| Crystal | Symmetry | System | Theory | CBM effective mass [m₀] |
|---|---|---|---|---|
| NbLiO2 | P63/mmc, no. 194 | ε_[11-20] = -2.4%, uniaxial | r2SCAN | 1.33 |
| GaHg2NaS4 | I-42m, no. 121 | (001) plane strained biaxially by +2.25% | LDA | 0.11 |